{"compound": "wurtzite GaN", "space_group": "P63mc", "system": "Cd on Ga's site next to a vacancy of N, charge 0, atom: N with 3 Ga at 1.90 to 1.91 Å and 1 Cd at 2.24 Å, 2.2 Å from the defect", "method": "HSE06 ΔSCF on r²SCAN geometries", "remark": "such values missed their lab check", "N 1s core-level binding energy shift from the defect-free crystal [eV]": -0.69}
{"compound": "Al2O3 on (0001) Al0.25Ga0.75N", "system": "N atom (bonded to 1 Al at 1.90 Å and 3 Ga at 1.96 to 1.97 Å; 3.5 Å from the defect's centre; 3.5 Å into the Al0.25Ga0.75N from the interface at the N face (000-1) of Al0.25Ga0.75N) at an N dangling bond (backed by three Ga) with S in place of the N (charge 0; 0.5 Å into the Al0.25Ga0.75N from the interface at the N face (000-1) of Al0.25Ga0.75N) in a stack", "method": "r²SCAN ΔSCF on HSE06 geometries", "remark": "atoms' shifts narrowly missed their lab check; one small model of the interface; the glass has partly ordered", "N 1s core-level shift relative to the same atom in the defect-free structure [eV]": 0.09}
{"compound": "α-cristobalite SiO2 (101) with silanol number αOH = 4.9 nm⁻² (single silanols)", "system": "N atom (in H3N2Ni; bonded to H, N and Ni; accepting an H bond from O) of the adsorbed product of the step O-Ni(acac)* + N2H4 → O-Ni(NHNH2)* + Hacac (earlier: Ni(acac)2 binds at O-H and loses acac as Hacac), coverage 0.61 per nm²", "method": "r²SCAN ΔSCF on r²SCAN+rVV10 geometries", "remark": "not checked against measurements; the product may have lower forms", "N 1s CLS vs. the N site with 2 H and one N as bonded neighbors in gas-phase N2H4 [eV]": -0.14, "initial-state N 1s binding energy shift with respect to N bound to 2 H and another N in gaseous N2H4 [eV]": 1.89, "relaxation contribution to the N 1s chemical shift, referenced to nitrogen bonded to 2 H and one N in the free N2H4 molecule [eV]": -2.03}
{"compound": "HfO2(-111) (monoclinic, fluorinated, F coverage 18.3 nm⁻²)", "system": "N atom (bonded to H, N and C) of intact adsorbed benzotriazole, coverage 0.76 per nm²", "method": "r²SCAN ΔSCF on r²SCAN+rVV10 geometries", "remark": "not checked against measurements; the surface is metastable, as it has a lower form; a bond of the surface opens", "core-level N 1s binding-energy shift (relative to N bonded to H, C and N in gaseous benzotriazole) [eV]": 1.56, "initial-state part of the N 1s shift (relative to N bonded to H, C and N in gaseous benzotriazole) [eV]": 2.76, "final-state (screening) part of the N 1s shift (relative to N bonded to H, C and N in gaseous benzotriazole) [eV]": -1.20}
{"compound": "Mo(110), with half a layer of O in threefold hollows (2×1)", "system": "N atom (bonded to 2 C and Hf) of intact adsorbed HfCp(NMe2)3, coverage 0.89 per nm²", "method": "r²SCAN ΔSCF on r²SCAN+rVV10 geometries", "remark": "not checked against measurements; at best metastable, as a reacted form is lower; the hole is probably overscreened in this small cell", "core-level N 1s binding-energy shift (relative to N bonded to 2 C and Hf in gaseous HfCp(NMe2)3, a mean over 3 such atoms, after adding the adsorbate-free surface's work function) [eV]": 0.03, "final-state (screening) part of the N 1s shift (relative to N bonded to 2 C and Hf in gaseous HfCp(NMe2)3, a mean over 3 such atoms, after adding the adsorbate-free surface's work function) [eV]": -1.47}
{"compound": "(2×2)-O_hcp/Ru(0001) at θ_O = 0.25", "system": "N atom (bonded to 2 C and Mo, and to Ru of the surface; one of 2 alike) of intact adsorbed Mo(NtBu)2(NMe2)2, coverage 0.57 per nm²", "method": "RPBE ΔSCF on r²SCAN+rVV10 geometries", "remark": "not checked against measurements", "core-level N 1s binding-energy shift (relative to N bonded to 2 C and Mo in gaseous Mo(NtBu)2(NMe2)2, after adding the adsorbate-free surface's work function) [eV]": 0.06}
{"compound": "(111)-oriented TiN with O on every N site of the next growth layer and H attached to one of every three such O atoms", "system": "N atom (in C12H35HfN4; bonded to H, 2 C and Hf; donating an H bond to O; one of 3 alike) of reacted Hf(NEtMe)4 (turned into C12H35HfN4 (with H3 from the slab, on O)), coverage 0.62 per nm²", "method": "r²SCAN ΔSCF on r²SCAN+rVV10 geometries", "remark": "not checked against measurements; an idealized termination; other products may be lower; the hole is probably overscreened in this small cell", "core-level N 1s binding-energy shift (relative to N bonded to 2 C and Hf in gaseous Hf(NEtMe)4, after adding the adsorbate-free surface's work function) [eV]": 1.61, "final-state (screening) part of the N 1s shift (relative to N bonded to 2 C and Hf in gaseous Hf(NEtMe)4, after adding the adsorbate-free surface's work function) [eV]": -1.22}
{"compound": "bare Ge(100), with buckled dimers (p(2×2))", "system": "N atom (bonded to N and C, and to Ge of the surface) of intact adsorbed benzotriazole, coverage 0.78 per nm²", "method": "r²SCAN ΔSCF on r²SCAN+rVV10 geometries", "remark": "not checked against measurements; less sure, as electrons probably drifted into a level that the hole pulls down", "core-level N 1s binding-energy shift (relative to N bonded to N and C in gaseous benzotriazole) [eV]": 0.56, "final-state (screening) part of the N 1s shift (relative to N bonded to N and C in gaseous benzotriazole) [eV]": -2.26}
{"compound": "bare (101) surface of anatase TiO2", "system": "N atom (bonded to H, N and C; donating an H bond to O) of intact adsorbed benzotriazole, coverage 0.86 per nm²", "method": "HSE06 ΔSCF on r²SCAN+rVV10 geometries", "remark": "not checked against measurements", "core-level N 1s binding-energy shift (relative to N bonded to H, C and N in gaseous benzotriazole) [eV]": -0.62}
{"compound": "TaN(001)/a-Al2O3/TaN(001) MIM structure with 4.8 added oxygen atoms per nm²", "system": "N atom (bonded to 6 Ta at 2.17 to 2.29 Å; bonded to the added Ta; in the electrode's outer plane) at Ta on Al's site (2.4 Å into the amorphous Al2O3 from the electrode's outer plane) in a stack", "method": "LAK ΔSCF on r²SCAN geometries", "remark": "atoms' shifts narrowly missed their lab check; one small model of the interface; the stack has a lower, rebuilt form", "N 1s core-level shift relative to the same atom in the defect-free structure [eV]": -0.26}
{"compound": "bare (110) face of InP", "system": "N atom (in C2H6N; bonded to 2 C, and to P of the surface) of reacted Sn(NMe2)4 (split into C6H18N3Sn (on In) and C2H6N (on P)), coverage 0.68 per nm²", "method": "HSE06 ΔSCF on r²SCAN+rVV10 geometries", "remark": "not checked against measurements; other products may be lower", "N 1s CLS w.r.t. N coordinated to 2 C and 1 Sn in a free Sn(NMe2)4 molecule [eV]": 0.29}
{"compound": "hydroxylated wz-ZnO(0001) (5.6 μ-OH nm⁻²)", "system": "N atom (in C2H7InNO; bonded to 2 C and In, and to Zn of the surface) of the adsorbed product of the step O-In(NMe2)2* + H2O → O-In(NMe2)(OH)* + HNMe2 (earlier: In(NMe2)3 monomer binds at O-H and loses NMe2 as HNMe2), coverage 0.92 per nm²", "method": "HSE06 ΔSCF on r²SCAN+rVV10 geometries", "remark": "not checked against measurements; the slab has an unscreened polarization field; the product may have lower forms", "core-level N 1s binding-energy shift (relative to N bonded to 2 C and In in gaseous In(NMe2)3) [eV]": -1.62}